Simulation summary

PBEsol gives a neutral Ta monovacancy in orthorhombic NbTaTi2Si4 [Pmmm, no. 47] (32-atom cell) an electronic DOS in a window of about ±0.4 eV centered on the Fermi energy of 0.551 states/eV per atom.